Calculated properties

SiO2(101) surface (α-cristobalite) bearing 4.9 OH/nm² as single silanols, reaction O-SiMe3* + MoO2Cl2 → O-MoO2Cl* + SiMe3Cl (inhibitor's displacement; following O-H* + SiMe3(NMe2) → O-SiMe3* + HNMe2; the grafted Si is bonded to one O of the surface), 1.63 nm² cell
functional: transition-state theory on rev-vdW-DF2//r2SCAN+rVV10
remark: not checked against measurements
log10 of the number of barrier crossings per second per free site from the gas at 1 Torr, 100 °C: -21.4
log10 of the number of barrier crossings per second per free site from the gas at 1 Torr, 200 °C: -17.2
log10 of the number of barrier crossings per second per free site from the gas at 1 Torr, 300 °C: -14.4
log10 of the number of barrier crossings per second per free site from the gas at 1 Torr, 400 °C: -12.4
log k (base 10, s⁻¹) referenced to the adsorbed state, T = 100 °C: -15.4
log k (base 10, s⁻¹) referenced to the adsorbed state, T = 200 °C: -9.8

adsorbate-free Si(001)-2×1 with one P atom on the nearest crystallographically similar top site not bonded to the site, reaction Si2H6(g) → Si2H5* + H* (dissociative adsorption) at the two atoms of one dimer (bare Si and bare Si), 2.36 nm² cell
functional: transition-state theory on r2SCAN+rVV10
remark: this method missed its lab check on barriers
log10 of the number of barrier crossings per second per free site from the gas at 1 Torr, 400 °C: 3.8
log10 of the number of barrier crossings per second per free site from the gas at 1 Torr, 600 °C: 3.2
log10 of the number of barrier crossings per second per free site from the gas at 1 Torr, 800 °C: 2.9
log10 of the number of barrier crossings per second per free site from the gas at 1 Torr, 1000 °C: 2.7
log k (base 10, s⁻¹) referenced to the adsorbed state, T = 400 °C: 10.0
log k (base 10, s⁻¹) referenced to the adsorbed state, T = 600 °C: 10.3

Si(100)-(2×1):OH,H (1 OH + 1 H per dimer, all OH on one side of the row), reaction O-H* + SiCl4 → O-SiCl3* + HCl (first ligand exchange), 1.18 nm² cell
functional: transition-state theory on HSE06-D3(BJ)//r2SCAN+rVV10
remark: r2SCAN+rVV10 missed its lab check on barriers
log10 of the number of barrier crossings per second per free site from the gas at 1 Torr and 100 °C: -1.8
log10 of the number of barrier crossings per second per free site from the gas at 1 Torr and 200 °C: -1.3
log10 of the number of barrier crossings per second per free site from the gas at 1 Torr and 300 °C: -1.0
log10 of the number of barrier crossings per second per free site from the gas at 1 Torr and 400 °C: -0.7
decadic logarithm of the unimolecular rate constant (s⁻¹) for reaction of the adsorbed complex at 100 °C: 4.5
decadic logarithm of the unimolecular rate constant (s⁻¹) for reaction of the adsorbed complex at 200 °C: 6.0

adsorbate-free AlN(11-20), reaction NH3(g) → NH2* + H* (dissociative adsorption; NH2 goes to the Al atom and H to the N atom) at two bonded surface atoms (bare Al and bare N), 1.07 nm² cell
functional: transition-state theory on ωB97M-V//r2SCAN+rVV10
remark: r2SCAN+rVV10 missed its lab check on barriers
log10 of the number of barrier crossings per second per free site from the gas at 1 Torr, 1100 °C: 4.6
log10 of the number of barrier crossings per second per free site from the gas at 1 Torr, 1350 °C: 4.4
log10 of the number of barrier crossings per second per free site from the gas at 1 Torr, 1600 °C: 4.2
log k (base 10, s⁻¹) referenced to the adsorbed state, T = 1100 °C: 8.7
log k (base 10, s⁻¹) referenced to the adsorbed state, T = 1350 °C: 9.5
log k (base 10, s⁻¹) referenced to the adsorbed state, T = 1600 °C: 10.0

Ge(111) with a monolayer of H (one on each outermost Ge atom), etch step (*Ge)3GeH + H2(g) → (*Ge)2GeH2 + *GeH (H2 breaking the Ge-Ge back bond), 1.25 nm² cell
functional: transition-state theory on rev-vdW-DF2//r2SCAN+rVV10
remark: r2SCAN+rVV10 missed its lab check on barriers
decadic logarithm of the barrier-crossing frequency per vacant site in s⁻¹ from the gas at 1 Torr and 25 °C: -39.6
decadic logarithm of the barrier-crossing frequency per vacant site in s⁻¹ from the gas at 1 Torr and 250 °C: -20.6
decadic logarithm of the barrier-crossing frequency per vacant site in s⁻¹ from the gas at 1 Torr and 600 °C: -10.5

β-Si3N4(0001) with mixed NH2 (6.0 per nm²) and NH (6.0 per nm²) termination, reaction N-HfCl3* + N2H4 → N-HfCl2(NHNH2)* + HCl (co-reactant's ligand exchange; following N-H* + HfCl4 → N-HfCl3* + HCl; the grafted Hf is bonded to one N and three NH2 of the surface), 1.50 nm² cell
functional: transition-state theory on ωB97M-V//r2SCAN+rVV10
remark: r2SCAN+rVV10 missed its lab check on barriers; a higher saddle may lie on the way; the products lie above the transition state
log10 of the number of barrier crossings per second per free site from the gas at 1 Torr, 100 °C: -9.4
log10 of the number of barrier crossings per second per free site from the gas at 1 Torr, 200 °C: -7.4
log10 of the number of barrier crossings per second per free site from the gas at 1 Torr, 300 °C: -6.0
log10 of the number of barrier crossings per second per free site from the gas at 1 Torr, 400 °C: -5.0
base-10 logarithm of the rate constant (s⁻¹) at 100 °C, with an intermediate as the initial state: -5.0
base-10 logarithm of the rate constant (s⁻¹) at 200 °C, with an intermediate as the initial state: -1.3

Ru(0001), with a quarter layer of O in hcp hollows (2×2), etch step HF(g) → F (on 1 Ru) + H (on 1 O) (HF splitting its H-F bond, starting over Ru and O), 1.01 nm² cell
functional: transition-state theory on rev-vdW-DF2//r2SCAN+rVV10
remark: not checked against measurements
common logarithm of the reaction frequency per free site in s⁻¹ at 600 °C, gas supplied at 1 Torr: 4.3
common logarithm of the elementary-step rate constant in s⁻¹ at 25 °C, referenced to the adsorbed state: 10.5
common logarithm of the elementary-step rate constant in s⁻¹ at 250 °C, referenced to the adsorbed state: 11.4
common logarithm of the elementary-step rate constant in s⁻¹ at 600 °C, referenced to the adsorbed state: 11.9

clean Si(001)-2×1, reaction H2O(g) → OH* + H* (dissociative adsorption) at neighbouring atoms of two dimers in one row (bare Ge and bare Ge), 2.36 nm² cell
functional: transition-state theory on RPBE//r2SCAN+rVV10
remark: r2SCAN+rVV10 missed its lab check on barriers; a state with two lone dangling bonds may have a lower, spin-polarized form
log10 of the number of barrier crossings per second per free site from the gas at 1 Torr, 400 °C: -2.4
log10 of the number of barrier crossings per second per free site from the gas at 1 Torr, 600 °C: -1.3
log10 of the number of barrier crossings per second per free site from the gas at 1 Torr, 800 °C: -0.6
log10 of the number of barrier crossings per second per free site from the gas at 1 Torr, 1000 °C: -0.1

H-capped GaP(001)-2×2, reaction SiH4(g) + H* → SiH3* + H2(g) (exchange with a surface group; the molecule's H atom bonds to the surface group's H atom, and the rest of the molecule stays on the surface) at a surface P atom, one H on each dimer, 1.18 nm² cell
functional: transition-state theory on rev-vdW-DF2//r2SCAN+rVV10
remark: not checked against measurements
log10 of the number of barrier crossings per second per free site from the gas at 1 Torr, 400 °C: -5.5
log10 of the number of barrier crossings per second per free site from the gas at 1 Torr, 550 °C: -3.9
log10 of the number of barrier crossings per second per free site from the gas at 1 Torr, 700 °C: -2.8
log k (base 10, s⁻¹) referenced to the adsorbed state, T = 400 °C: 1.8

hydrogen-covered Si(001)-(2×1) surface, apart from the reaction site, with one tin atom in the nearest equivalent top-layer site that has no bond to the reaction site, reaction SiHCl3(g) → SiHCl2* + Cl* (dissociative adsorption) at the two atoms of one dimer (bare Si and bare Si), 2.36 nm² cell
functional: transition-state theory on rev-vdW-DF2//r2SCAN+rVV10
remark: r2SCAN+rVV10 missed its lab check on barriers
log10 of the number of barrier crossings per second per free site from the gas at 1 Torr, 400 °C: 2.0
log10 of the number of barrier crossings per second per free site from the gas at 1 Torr, 600 °C: 1.9
log10 of the number of barrier crossings per second per free site from the gas at 1 Torr, 800 °C: 1.9
log10 of the number of barrier crossings per second per free site from the gas at 1 Torr, 1000 °C: 1.9
log k (base 10, s⁻¹) referenced to the adsorbed state, T = 400 °C: 10.4
log k (base 10, s⁻¹) referenced to the adsorbed state, T = 600 °C: 10.7

hydroxylated wurtzite ZnO(0001) with 5.6 bridging OH/nm², reaction O-GaMe2* + H2O → O-GaMe(OH)* + CH4 (co-reactant's ligand exchange; following O-H* + GaMe3 → O-GaMe2* + CH4; the grafted Ga is bonded to one O and one OH of the surface), 1.08 nm² cell
functional: transition-state theory on ωB97M-V//r2SCAN+rVV10
remark: r2SCAN+rVV10 missed its lab check on barriers; the barrier may be largely the molecule's release from another site; the polar slab has an unscreened field
log10 of the number of barrier crossings per second per free site from the gas at 1 Torr, 200 °C: 0.5
log10 of the number of barrier crossings per second per free site from the gas at 1 Torr, 300 °C: 0.6
log10 of the number of barrier crossings per second per free site from the gas at 1 Torr, 400 °C: 0.7
log k (base 10, s⁻¹) referenced to the adsorbed state, T = 100 °C: -2.7
log k (base 10, s⁻¹) referenced to the adsorbed state, T = 200 °C: 0.6
log k (base 10, s⁻¹) referenced to the adsorbed state, T = 300 °C: 2.8

bare anatase TiO2(101), etch step *Ti + *OH + HF(g) → *Ti-F + H2O(g) (HF turning OH into H2O; once the site has reacted with 1 HF), 1.16 nm² cell
functional: transition-state theory on HSE06-D3(BJ)//r2SCAN+rVV10
remark: not checked against measurements; the barrier may be largely the molecule's release from another site; the products lie above the transition state
common logarithm of the reaction frequency per free site in s⁻¹ at 600 °C, gas supplied at 1 Torr: 4.2
common logarithm of the elementary-step rate constant in s⁻¹ at 25 °C, referenced to the adsorbed state: 7.0
common logarithm of the elementary-step rate constant in s⁻¹ at 250 °C, referenced to the adsorbed state: 9.6
common logarithm of the elementary-step rate constant in s⁻¹ at 600 °C, referenced to the adsorbed state: 11.0

hydroxylated monoclinic HfO2(-111), with 2.3 terminal OH and 2.3 bridging OH per nm², reaction O-Hf(C5H5)(NMe2)2* + H2O → O-Hf(C5H5)(NMe2)(OH)* + HNMe2 (co-reactant's ligand exchange; following O-H* + HfCp(NMe2)3 → O-Hf(C5H5)(NMe2)2* + HNMe2; the grafted Hf is bonded to two O of the surface), 1.31 nm² cell
functional: transition-state theory on ωB97M-V//r2SCAN+rVV10
remark: r2SCAN+rVV10 missed its lab check on barriers; a higher saddle may lie on the way; the barrier may be largely the molecule's release from another site
log10 of the number of barrier crossings per second per free site from the gas at 1 Torr, 300 °C: -6.7
log10 of the number of barrier crossings per second per free site from the gas at 1 Torr, 400 °C: -5.5
log k (base 10, s⁻¹) referenced to the adsorbed state, T = 100 °C: -16.8
log k (base 10, s⁻¹) referenced to the adsorbed state, T = 200 °C: -10.6
log k (base 10, s⁻¹) referenced to the adsorbed state, T = 300 °C: -6.5
log k (base 10, s⁻¹) referenced to the adsorbed state, T = 400 °C: -3.7

clean Cu(111) slab, etch step CCl4(g) → CCl3 (on 3 Cu) + Cl (on 3 Cu), where the CCl3 is held only through its Cl, with no bond from its C to the surface (CCl4 breaking its C-Cl bond), 0.88 nm² cell
functional: transition-state theory on RPBE//r2SCAN+rVV10
remark: not checked against measurements
common logarithm of the reaction frequency per free site in s⁻¹ at 250 °C, gas supplied at 1 Torr: -5.4
common logarithm of the reaction frequency per free site in s⁻¹ at 600 °C, gas supplied at 1 Torr: -2.0

bare Pd(111), etch step CF4(g) → CF3 (on 1 Pd) + F (on 3 Pd) (CF4 breaking its C-F bond), 1.05 nm² cell
functional: transition-state theory on rev-vdW-DF2//r2SCAN+rVV10
remark: not checked against measurements; its electronic state is in doubt
common logarithm of the reaction frequency per free site in s⁻¹ at 25 °C, gas supplied at 1 Torr: -31.9
common logarithm of the reaction frequency per free site in s⁻¹ at 250 °C, gas supplied at 1 Torr: -16.2
common logarithm of the reaction frequency per free site in s⁻¹ at 600 °C, gas supplied at 1 Torr: -7.6
common logarithm of the elementary-step rate constant in s⁻¹ at 25 °C, referenced to the adsorbed state: -23.9

clean GaAs(001)-c(4×4)α, reaction Zn(CH3)2(g) → ZnCH3* + CH3* (dissociative adsorption; ZnCH3 goes to the Ga atom and CH3 to the As atom) at the two atoms of one dimer (bare Ga and bare As), the dimer is the middle one of its block, 1.28 nm² cell
functional: transition-state theory on rev-vdW-DF2//r2SCAN+rVV10
remark: r2SCAN+rVV10 missed its lab check on barriers; a barrierless path may exist; a lower path may exist
log10 of the number of barrier crossings per second per free site from the gas at 1 Torr, 400 °C: -0.7
log10 of the number of barrier crossings per second per free site from the gas at 1 Torr, 550 °C: -0.1
log10 of the number of barrier crossings per second per free site from the gas at 1 Torr, 700 °C: 0.3
log k (base 10, s⁻¹) referenced to the adsorbed state, T = 400 °C: 7.7
log k (base 10, s⁻¹) referenced to the adsorbed state, T = 550 °C: 8.5
log k (base 10, s⁻¹) referenced to the adsorbed state, T = 700 °C: 9.0

Cl-passivated Si0.75Ge0.25(001)-(2×1) strained to the Si lattice constant (−1.0%), reaction SiCl2(g) + Cl* → SiCl3* (insertion in a surface bond) at a surface Si atom, 2.36 nm² cell
functional: transition-state theory on rev-vdW-DF2//r2SCAN+rVV10
remark: not checked against measurements; one random arrangement of the alloy
log10 of the number of barrier crossings per second per free site from the gas at 1 Torr, 400 °C: -0.2
log10 of the number of barrier crossings per second per free site from the gas at 1 Torr, 600 °C: 0.2
log10 of the number of barrier crossings per second per free site from the gas at 1 Torr, 800 °C: 0.5
log10 of the number of barrier crossings per second per free site from the gas at 1 Torr, 1000 °C: 0.7
log k (base 10, s⁻¹) referenced to the adsorbed state, T = 400 °C: 9.0
log k (base 10, s⁻¹) referenced to the adsorbed state, T = 600 °C: 9.6

hydroxylated m-ZrO2(001), OH_br density = 7.5 nm⁻² (br = bridging), reaction O-HfCl3* + H2O → O-HfCl2(OH)* + HCl (co-reactant's ligand exchange; following O-H* + HfCl4 → O-HfCl3* + HCl; the grafted Hf is bonded to two O and one OH of the surface), 1.07 nm² cell
functional: transition-state theory on RPBE//r2SCAN+rVV10
remark: r2SCAN+rVV10 missed its lab check on barriers; a higher saddle may lie on the way; a lower path may exist; other bonds change too; the barrier may be largely the molecule's release from another site; the products lie above the transition state
log10 of the number of barrier crossings per second per free site from the gas at 1 Torr, 200 °C: -8.1
log10 of the number of barrier crossings per second per free site from the gas at 1 Torr, 300 °C: -6.6
log10 of the number of barrier crossings per second per free site from the gas at 1 Torr, 400 °C: -5.5
log k (base 10, s⁻¹) referenced to the adsorbed state, T = 100 °C: -4.6
log k (base 10, s⁻¹) referenced to the adsorbed state, T = 200 °C: -1.1
log k (base 10, s⁻¹) referenced to the adsorbed state, T = 300 °C: 1.2